Simulation summary

r2SCAN meta-GGA gives orthorhombic Mn$_3$Mo (Immm) (remark: doubtful) a lowest optical-branch frequency at the BZ center (negative for an imaginary mode) of 122.3 cm-1. HSE06 hybrid DFT predicts that rhombohedral cadmium hafnate (CdHfO$_3$) (R-3) (+1.6% (10-10) biaxial strain) has an average volume per atom of 13.4 A^3/atom. MGGAC predicts that monoclinic Ag$_2$Au$_2$Se$_4$Th (C2/m) has a N(E) within ~0.2 eV of E$_F$ of 0.046 states/eV per atom. vdW-DF3-opt1 gives orthorhombic NiTa$_2$ (Fmmm) a N(E) within ~0.2 eV of E$_F$ of 0.828 states/eV per atom and a ⟨v$_F$⟩ of 4.230 10⁵ m/s. r2SCAN+rVV10 gives MgInAlO4 (R3m) a ΔE$_f$ of -2.77 eV per atom. HISS predicts that tetragonal Cu$_4$Ti$_3$ (I4/mmm) (uniaxial strain ε = -0.5% along [001]) has a calculated band gap E$_g$ of 0.00 eV. HSE06+D3 gives orthorhombic BrS (Aea2) (at 6 GPa) a first-shell Br bond distance (max.) of 2.231 Å and a dilatation ΔV/V of -32.84 %. rVV10 gives BiSb3S6 (Cm) (at 1.5 GPa) a lattice parameter a of 19.73 Å, a b of 3.956 Å, a unit-cell edge length c of 6.911 Å, a crystal density of 5.037 g/cm^3, a mean nearest-neighbour distance of 2.688 Å and a minimum first-shell distance around Bi of 2.787 Å. PBEsol+DMFT predicts that baddeleyite-type NNbO has a maximum dynamically screened moment of a d shell in the paramagnetic state of 0.000 μ_B and a largest instantaneous d-electron local moment of 1.408 μ_B. PET-OMat-S+D3(BJ) (machine-learned potential) gives CdMgSSe (R3m) (-1.5% biaxial strain in the (0001) plane) a total energy per atom referenced to zero strain of 3.135 meV atom⁻¹ and an average in-plane stress (σ$_{xx}$ + σ$_{yy}$)/2 (tensile > 0) of -1.320 GPa. HSEsol predicts that hexagonal AlRuY (P-62m) (remark: without LO-TO splitting) has a highest Γ-point phonon frequency of 333 cm-1. rVV10 predicts that monoclinic Ge$_5$P$_6$Si (Cm) has a K$_0$ of 40 GPa.